Computed values

With DD-PBE0 on HSE06 geometries, we obtain for the Cl$_{\mathrm{O}}$–C$_{\mathrm{O}}$ pair in monoclinic zirconia in P2$_1$/c (charge -2, spin 1/2, on the O site with 4 Zr at a mean 2.21 Å and the O site with 3 Zr at a mean 2.09 Å, about C1 symmetry, nucleus: Zr with 7 O at 2.06 to 2.29 Å, 5.55 Å from the atom with the most spin) (remark: hardly checked against measurements for such a metal; much of the isotropic part may be the PAW potential's error; the isotropic part is numerically unsure by about 3 MHz; the orbital term is left out, and may be large; the isotropic part lacks core polarization) a ⁹¹Zr Fermi contact term A$_{iso}$ of -5.66 MHz.